First-principles data

compound  case  functional  remark  result
oxygen vacancy near the a-Al2O3/a-SiO2 interface  interface 2, depth 3.2 Å into a-Al2O3, 3 aluminum neighbors  r2SCAN  one site in one model; not converged with the cell's size; an unsure charge correction; a lower structure may be missing; the same calculation in HSE06 missed its lab check  (+2/0) charge transition level above the a-Al2O3 VBM 2.85 eV
interstitial O near the interface of orthorhombic Hf0.5Zr0.5O2(100) on amorphous Al2O3  0.6 Å into the orthorhombic Hf0.5Zr0.5O2 from interface 1, bonded to 1 Al + 1 Hf + 1 O + 1 Zr at charge +2, bonded to 1 Al + 1 Hf + 1 Zr at charge -2  HSE06  one site in one model; a metastable level; the defect moves or rebonds away from this site; this method missed its lab check  (0/-1) charge transition level above the a-Al2O3 VBM 2.53 eV; conduction band minimum of amorphous Al2O3 minus the (0/-1) charge transition level 2.91 eV; thermodynamic transition level (-1/-2) with respect to the valence band maximum of orthorhombic Hf0.5Zr0.5O2 2.09 eV; thermodynamic (-1/-2) charge-state transition level below the CB minimum of orthorhombic-phase Hf0.5Zr0.5O2 3.48 eV; (-1/-2) charge transition level above the a-Al2O3 VBM 1.77 eV; conduction band minimum of amorphous Al2O3 minus the (-1/-2) charge transition level 3.67 eV
interstitial H near the interface of amorphous Al2O3 on ZnO(11-20)  0.8 Å into the ZnO from interface 1, bonded to 1 O at charge +1, bonded to 2 Zn at charge -1  HSE06  one site in one model; one charge is only metastable; not converged with the cell's size; its depth differs with its charge; this method missed its lab check  (+1/-1) charge transition level above the a-Al2O3 VBM 2.98 eV; conduction band minimum of amorphous Al2O3 minus the (+1/-1) charge transition level 2.46 eV
As vacancy near the Al2O3/GaAs(001) interface with As termination  9.4 Å into the GaAs from interface 1, the upper As-terminated (001) face of GaAs against Al2O3, at a site bonded to 4 Ga  HSE06  one site in one model; one charge is only metastable; this method missed its lab check  (+2/+1) charge transition level above the a-Al2O3 VBM 3.63 eV; conduction band minimum of amorphous Al2O3 minus the (+2/+1) charge transition level 1.80 eV